compound; system; functional; remark; result
fluorinated (1̄11) facet of m-HfO₂ carrying 18.3 F per square nanometre; ligand transfer F* + AlCl(CH3)2 → Cl* + AlF(CH3)2, which hands Cl to a top Hf atom (originally bonded to 5 F and 3 O), 1.31 nm² cell; HSE06-D3(BJ)//r2SCAN+rVV10; "r2SCAN+rVV10 missed its lab check on barriers; a lower path may exist; the ligand ends on another atom; the starting site has a lower form; the surface is metastable, as it has a lower form"; largest cumulative energy rise from any state to a later one on the reaction and desorption pathway 1.59 eV
Si(111), with one H on each top Si atom; etch step (*Si)SiCl3 + H(g) → *Si• + SiHCl3(g) (H• breaking the last Si-Si back bond), 1.15 nm² cell; HSE06-D3(BJ)//r2SCAN+rVV10 with a CCSD(T) cluster correction; "this method missed its lab check on barriers; no saddle was found; semilocal DFT tends to lower or remove radicals' barriers"; largest cumulative energy rise from any state to a later one on the reaction and desorption pathway 0.38 eV
Re(0001) with 1.0×10¹⁴ cm⁻² Cl adsorbed on the terrace; etch step *ReCl3 + *Cl → ReCl4(g) (the Re is an adatom, and takes Cl from the terrace), 1.05 nm² cell; rev-vdW-DF2//r2SCAN+rVV10; "not checked against measurements; a higher saddle may lie on the way; the open-shell product is less sure"; largest cumulative energy rise from any state to a later one on the reaction and desorption pathway 5.71 eV
amorphous InGaZnO₄ with an OH coverage of 6.9 nm⁻²; etch step *Zn + *OH + HBr(g) → *Zn-Br + H2O(g) (HBr turning OH into H2O, with its Br going to Zn), 1.16 nm² cell; RPBE//r2SCAN+rVV10; "not checked against measurements; no saddle was found; one patch of a glass that a learned potential made; the surface is metastable, as it has a lower form"; largest cumulative energy rise from any state to a later one on the reaction and desorption pathway 0.00 eV
outward diffusion of B at the Pt(111) surface; 2.1 B atoms/nm², from its most stable site 2.15 to 4.3 Å deep to that up to 2.15 Å deep; BEEF-vdW on rescaled rev-vdW-DF2 geometries; not checked against measurements; overall energy barrier without zero-point correction 1.30 eV
Ru(0001) with 1.0×10¹⁴ cm⁻² Cl adsorbed on the terrace; etch step *Ru + *Cl → RuCl(g) (the Ru is an adatom, and takes Cl from the terrace), 1.01 nm² cell; r2SCAN+rVV10; "not checked against measurements; the open-shell product is less sure"; largest cumulative energy rise from any state to a later one on the reaction and desorption pathway 5.62 eV
Nb(110) with 0.8 F per nm² on its terrace; etch step *NbOF + *F → NbOF2(g) (the Nb is an adatom, and takes F from the terrace), 1.23 nm² cell; rev-vdW-DF2//r2SCAN+rVV10; "not checked against measurements; a higher saddle may lie on the way; the open-shell product is less sure"; largest cumulative energy rise from any state to a later one on the reaction and desorption pathway 4.44 eV
Br-terminated Ge(100)-(2×1) (one Br per dimer atom); "etch step (*Ge)GeBr3 → *GeBr + GeBr2(g) (GeBr2 leaving; once the site has reacted with 2 Br2), 1.28 nm² cell"; rev-vdW-DF2//r2SCAN+rVV10; "r2SCAN+rVV10 missed its lab check on barriers; includes the strain of a crowded layer; other bonds change too"; max(E_later − E_earlier) over all pairs of states on the reaction pathway, desorption included 0.40 eV
GaF₃(011̄2) at its fivefold site; ligand transfer F* + SiCl2(CH3)2 → Cl* + SiFCl(CH3)2, which hands Cl to a top Ga atom (originally bonded to 5 F), 2.01 nm² cell; r2SCAN+rVV10; "this method missed its lab check on barriers; the ligand ends on another atom"; largest cumulative energy rise from any state to a later one on the reaction and desorption pathway 0.98 eV
migration of the Cl atom from a deeper site toward the Al-terminated (100) surface of RuAl; 1.4 Cl atoms/nm², from its most stable site up to 2.15 Å deep to that on the surface; rev-vdW-DF2; "not checked against measurements; a host atom moved far off its site; a lower route may have been missed; the saddle leads to a state with a displaced host atom"; "overall energy barrier without zero-point correction 0.85 eV; ΔE_ZPE (transition state minus initial state) -0.01 eV; pre-exp. factor (300 °C) 3.8e+12 s⁻¹"
nitrogen ingress at the Al/Ir-terminated (110) face of IrAl; 2.0 N atoms/nm², from its most stable site on the surface to that up to 2.15 Å deep; RPBE on rescaled rev-vdW-DF2 geometries; not checked against measurements; overall energy barrier without zero-point correction 2.19 eV
migration of the H atom from a deeper site toward the Si-terminated (110) surface of Mo₃Si; 1.5 H atoms/nm², from its most stable site up to 2.15 Å deep to that on the surface; BEEF-vdW on rescaled rev-vdW-DF2 geometries; not checked against measurements; overall energy barrier without zero-point correction 0.13 eV